Calculated properties

[LAK on r2SCAN geometries] amorphous In-Ga-Zn oxide (In:Ga:Zn = 2:3:1), O atom (bonded to 1 In and 2 Ga at 1.84 to 2.20 Å), defect-free, quenched sample 8 (remark: such values missed their lab check; a learned potential made the glass): quadrupole coupling C_Q of ¹⁷O = 5.67 MHz
[r2SCAN ΔSCF on r2SCAN+rVV10 geometries] hydroxyl-terminated bixbyite In2O3(111) with 3.4 bridging OH groups per square nanometer, In atom (in CH4InO; bonded to O and C, and to 2 O of the surface) of the adsorbed product of the step O-InMe2* + H2O → O-InMe(OH)* + CH4 (earlier: InMe3 binds at O-H and loses Me as CH4), adsorption density 0.56 nm⁻² (remark: not checked against measurements; the product may have lower forms): core-level In 3d5/2 binding-energy shift (relative to In bonded to 3 C in gaseous InMe3) = -1.25 eV, initial-state part of the In 3d5/2 shift (relative to In bonded to 3 C in gaseous InMe3) = -0.31 eV, final-state (screening) part of the In 3d5/2 shift (relative to In bonded to 3 C in gaseous InMe3) = -0.94 eV
[HISS] triply Si-backbonded Si dangling-bond defect with additional S close to where HfO2 meets the (001) face of silicon, 0.6 Å beneath the top (001) surface of Si in contact with HfO2, interface 1 (remark: one site in one model; the site was built around H, so may be tight; a lower structure may be missing; the passivant also bonds to other atoms; a nearby site is lower; a lower state of another sort isn't counted; its depth differs with its charge; not checked against measurements): binding energy (positive if bound) relative to a free S atom (charge -1 before and after) = 3.56 eV
[LDA on r2SCAN+rVV10 geometries] free-standing (-111) slab of monoclinic (P21/c) ZrO2 with 6 cation layers, with 2 H2O taken up on each face, doped with 2 N for O and 1 O vacancy per 44 Å² cell, dopants in the second cation layer (remark: not checked against measurements): solution energy (taking up NH3 and giving off H2O) = 3.075 eV per N
[HSE06-D3(BJ)//r2SCAN+rVV10] slab of Ge(111) whose top-layer atoms are each capped with one H, etch step (*Ge)SiI3 + H(g) → *Ge• + SiHI3(g) (H• breaking the last Si-Ge back bond, from the Si side), 1.25 nm² slab model (remark: this method missed its lab check on barriers; a lower path may exist; any barrier to the etchant's arrival is left out; for an etchant aimed at that atom, though a free one may go elsewhere; semilocal DFT tends to lower or remove radicals' barriers): overall barrier (largest rise from any state to a later one, desorption included) = 0.71 eV
[HSE06//r2SCAN+rVV10] β-Si3N4(0001) terminated with 6.0 NH2 and 6.0 NH per nm², at an adsorbed HF coverage of 0.7 per nm², A = 1.50 nm² per surface cell: highest occupied level of the slab's upper half (relative to vacuum) = -5.25 eV, lowest unoccupied level of the slab's upper half (relative to vacuum) = -0.72 eV
[PBEsol on HSE06 geometries] MgO in Fm-3m, Ga on Mg's site next to Na on Mg's site, charge -1, spin 1/2, about C2v symmetry, nucleus: Mg with 6 O at 2.05 to 2.11 Å, 4.24 Å from the atom with the most spin, mean of 2 alike (remark: this charge is never the stable one; the isotropic part lacks core polarization): isotropic ²⁵Mg hyperfine coupling a = -8.87 MHz, axial ²⁵Mg hyperfine coupling b (A∥ = a + 2b) = -0.27 MHz
[harmonic transition-state theory on RPBE//rev-vdW-DF2] reaction W((CH3)3CN)2(N(CH3)2)2* → W((CH3)3CN)2(CH3NCH2)(N(CH3)2)* + H* on Si-terminated tetragonal WSi2(112): log10 of the forward rate constant in s⁻¹ (400 °C) = 0.1
[RPBE] vanadium trialuminide (VAl3) in I4/mmm, D0₂₂, ideal shear in the (010)[100] system, relaxed (other stresses zero): true shear stress (at 1.4% shear strain) = 1.77 GPa, true shear stress (at 3.5% shear strain) = 4.40 GPa, true shear stress (at 7% shear strain) = 8.60 GPa, true shear stress (at 10.5% shear strain) = 12.4 GPa, true shear stress (at 14% shear strain) = 15.7 GPa, true shear stress (at 17.5% shear strain) = 18.4 GPa
[ωB97X-D3(BJ)] gas-phase ligand exchange MoO2(acac)2 + SiH2Cl2 → MoO2(acac)Cl + SiH2ClOC(CH3)(CHC(CH3)(O)), acac: acetylacetonate: activation entropy at 298 K and 1 bar (from separated reactants, singlet path) = -198.2 J/(mol K), zero-point contribution to the activation enthalpy (from separated reactants, singlet path) = 4.9 kJ/mol
[r2SCAN] Al3Sc in Pm-3m, L12 structure, in tension along [211], other stresses relaxed (remark: this method missed its lab check; in r2SCAN an instability sets in before the peak): ideal tensile strength (first peak of the true stress) = 15.7 GPa, ratio of the ideal strength to the Young's modulus = 0.079
[PBEsol ΔSCF on r2SCAN+rVV10 geometries] Si-terminated bare CoSi2(111) surface (outermost trilayer Si-Co-Si), C atom (bonded to H, 2 C and Co; one of 5 alike) of intact adsorbed CoCp(CO)2, adsorption density 0.91 nm⁻² (remark: not checked against measurements; partly dissociated, with a bond stretched by over 18%): core-level C 1s binding-energy shift (relative to C bonded to H, 2 C and Co in gaseous CoCp(CO)2, after adding the adsorbate-free surface's work function) = -1.10 eV
[LC-ωPBE-D3(BJ)/SMD//B3LYP-D4 with no outer waters] complexation reaction [Fe(H2O)6]³⁺ + C7H4O3²⁻ = [Fe(C7H4O3)(H2O)4]⁺ + 2 H2O in water, ligand, in any protonation state: salicylate (remark: the same calculation in ωB97M-V/SMD missed its lab check; the method's mean absolute error on like measurements is 10.4 log units): log10 of the binding constant at 25 °C = 39.7
[ωB97M-V/SMD//B3LYP-D4] the aqueous oxidation of the Si-H bond of Si(SiH3)F2-H (a cluster model of silicon) by H2O2 with HCl, 3 further explicit waters, etchant at 1 mol/L, its parts already together, multistep oxidation (remark: this method missed its lab check): gas-phase electronic part of the Gibbs energy barrier at 25 °C = 95.0 kJ/mol, continuum solvation part of the Gibbs energy barrier at 25 °C = -43.1 kJ/mol, zero-point part of the Gibbs energy barrier at 25 °C = -0.2 kJ/mol, thermal enthalpy part of the Gibbs energy barrier at 25 °C = 0.5 kJ/mol, entropic (-TΔS) part of the Gibbs energy barrier at 25 °C = 50.2 kJ/mol
[r2SCAN+rVV10 with HSE06 band edges] GeAsSe in Pnna, B atom occupying a Se lattice site (remark: a charge may not be stable): transition level above valence band (+1/0) = 1.02 eV, transition level below conduction band (+1/0) = 1.24 eV
[ωB97X-D3(BJ)] saddle point of the gas-phase Al(CH3)2Cl + CH3CH(CH3)OH → Al(CH3CH(CH3)O)(CH3)Cl + CH4 protolysis step, singlet PES: magnitude of the imaginary frequency = 1364 cm-1, Al-H distance (additional bond between the two reactants) = 1.79 Å, Al-H Mayer bond order (additional bond between the two reactants) = 0.15, total Hirshfeld charge on the first reactant's atoms = -0.05 e
[r2SCAN] gallium(III) arsenide (GaAs), Ga antisite on the As site paired with a N atom occupying an As lattice site, charge -1, Cs symmetry, local vibrational mode: the highest of 3 (remark: a nearby empty level may soften the modes too much; the cell may be too small): harmonic wavenumber = 480 cm-1, harmonic wavenumber (64-site cell, one k-point) = 486 cm-1, harmonic wavenumber (¹⁵N in place of ¹⁴N at the defect's N) = 464 cm-1
[r2SCAN+rVV10] hexafluorobutadiene adsorbed on aminated monoclinic HfO2(001), with 3.8 bridging NH2 and 3.8 bridging OH per nm², coverage 0.95 per nm², intact (remark: not checked against measurements; the surface is metastable, as it has a lower form; at best metastable, as a reacted form is lower in r2SCAN+rVV10): adsorption energy (negative if bound) = -0.60 eV
[HSE06] interstitial O atom near the interface of an Al2O3 layer on Si(001), 1.9 Å from interface 2 into the Si, lower (001) Si face in contact with Al2O3, 2×Si bonds for Q = 0, 2×Si bonds for Q = -2 (remark: one site in one model; its rebonding leaves an atom further out short of a bond; its depth differs with its charge): net spin moment (charge state -2) = 0.00 μB, length of the O atom's shortest bond, to Si (charge state -2) = 1.613 Å, intrinsic atomic orbital (IAO) charge of the O atom (charge state -2) = -0.94 e
[DD-r2SCAN] 4H-SiC in P63mc, C on Si's site next to F on C's site, on the hexagonal site of Si and the quasi-cubic site of C, net spin 1 μB at charge 0 and 0 μB at charge -1: mass-weighted displacement ΔQ between the charge states (0/-1) = 1.22 amu^½ Å, largest displacement of an atom between the charge states (0/-1) = 0.24 Å
[HSE06] wurtzite GaN in P63mc, Be on Ga's site next to Ca on Ga's site, charge -1, spin 1/2, about C1 symmetry, nucleus: N with 1 Be at 1.80 Å, 2 Ga at 1.96 to 1.98 Å and 1 Ca at 2.25 Å, with the most spin: net p spin on the atom (in its PAW sphere) = 0.517 electrons
[RPBE//rev-vdW-DF2] H abstraction from CH3OH* forming CH3O* and H* on Ir(211) functionalized with 1.6 acac per nm², 1.82 nm² cell, acac: acetylacetonate (remark: the layer has a lower arrangement that the search missed; the barrier may be too high, as the path starts above the reactants' lowest state; the search may have missed a lower arrangement of the layer; any barrier to entering the layer is left out): energy of the transition state relative to the gas-phase reactant = 0.34 eV
[transition-state theory on HSE06-D3(BJ)//r2SCAN+rVV10] bare AlN(000-1)-2×2 surface with Al adatoms, reaction C3H8(g) → CH(CH3)2* + H* (dissociative adsorption; CH(CH3)2 goes to the Al adatom and H to the N rest atom) at an adatom and the nearest rest atom (bare Al and bare N), lateral cell area of 1.00 nm² (remark: r2SCAN+rVV10 missed its lab check on barriers): log10 of the rate of crossing the barrier in s⁻¹ (from the gas at 1 Torr, per free site, 1100 °C) = 0.7, log10 of the rate of crossing the barrier in s⁻¹ (from the gas at 1 Torr, per free site, 1350 °C) = 1.0, log10 of the rate of crossing the barrier in s⁻¹ (from the gas at 1 Torr, per free site, 1600 °C) = 1.2, log10 of the rate constant of crossing the barrier in s⁻¹ (from the adsorbed state, 1100 °C) = 9.0, log10 of the rate constant of crossing the barrier in s⁻¹ (from the adsorbed state, 1350 °C) = 9.6, log10 of the rate constant of crossing the barrier in s⁻¹ (from the adsorbed state, 1600 °C) = 10.0
[RPBE on r2SCAN+rVV10 geometries] a shorted capacitor of polar (Pca21) ZrO2 (001) between N-ended WN(0001) electrodes, 8 cation planes thick, NiAs-type WN strained to fit the film, abrupt single-domain model, polarization counted from cubic fluorite (remark: the same calculation in r2SCAN+rVV10 missed its lab check; the electrode is strained by up to 6.8%; an electrode reconstructed; includes any change in the interface's bonding): change in the electron barrier on polarization switching (pointing away from the electrode minus toward it) = -2.01 eV